Formula	Space group	Case	Theory	Result
(103)-oriented ErCu2Si2 surface	I4/mmm	Cu-terminated, with Si beneath	r²SCAN	tensile surface stress averaged over directions 0.6 N/m
(100)-oriented Rb2ZrMo3O12 surface	C2/c	O-terminated, with O and Rb beneath, from the bulk band edges	r²SCAN	ionization energy 7.37 eV
(102)-oriented YScCu2As4 surface	P4mm	As-terminated, with ScCu beneath	r²SCAN	work function 4.33 eV
ordered Ca3SbAs0.5P0.5	P21/c	C-for-P substitution (C_P), in the growth that favours it most	r²SCAN+rVV10 with HSE06 band edges	formation energy with Fermi level at valence band top (charge +1) 2.44 eV; formation energy with Fermi level at valence band top (charge 0) 2.64 eV; formation energy with Fermi level at valence band top (charge -1) 3.41 eV
Nb0.75Ta0.25Al3	I4/mmm	random alloy	r²SCAN	mixing energy -0.6 meV/atom; interaction parameter -0.014 eV per shared site; density 5.17 g/cm³; volume above Vegard's law 0.0 %
luzonite-type In0.25Ga0.75P	P-43m	C-for-P substitution (C_P)	HSE06	transition level above valence band (0/-1) 0.06 eV; transition level below conduction band (0/-1) 1.99 eV
BiNiO(AsO4)	P-1	(100) surface plane, BiO-terminated, with O beneath	r²SCAN+U	calculated gap at face 3.40 eV
In2TeSe2	I41md	Se monovacancy (V_Se), in the growth that favours it most	r²SCAN+rVV10 with HSE06 band edges	formation energy with Fermi level in mid gap 1.32 eV